DFT results

In experiments on BN (h-BN, P63/mmc) at ambient pressure, the band gap is 5.97 eV (approximate).
Task: estimate the DFT (LDA) result for h-BN [P63/mmc] (at 2 GPa).
Answer: calculated bandgap 3.11 eV

Q: What does DFT-HSE06 give for Sn4Ge9Si3 [P3m1] (remark: doubtful: the step to a band edge, which was taken from another method's bands, may not hold here)?
A: The calculated bandgap is 0.00 eV.

Q: What does HSE06@PBE give for InGaPAs [P-4m2] (-1.2% biaxial strain in the (110) plane)?
A: The calculated bandgap is 0.91 eV.

In experiments on unstrained CdTe (zincblende, F-43m), the band gap is 1.4 eV.
Task: estimate the DFT-r2SCAN result for zincblende CdTe [F-43m, No. 216] (+0.75% biaxial strain in the (001) plane).
Answer: calculated bandgap 1.10 eV

Task: estimate the DFT-HSE06 result for LiAlO2 [P63/mmc] (on the lattice of LiGaO2).
Answer: calculated bandgap 5.17 eV

Task: estimate the DFT (LDA) result for the gallium yttrium nitride GaY<sub>2</sub>N<sub>3</sub> [P3m1, No. 156].
Answer: calculated bandgap 0.97 eV

Task: estimate the PBE+D3(BJ) result for the bismuth tantalum carbide BiTaC<sub>2</sub> [R3m, No. 160].
Answer: calculated bandgap 0.76 eV

Task: estimate the DFT-PBE result for Si<sub>3</sub>CGe<sub>2</sub> [P3m1, No. 156] (-4.5% biaxial strain in the (0001) plane).
Answer: calculated bandgap 0.00 eV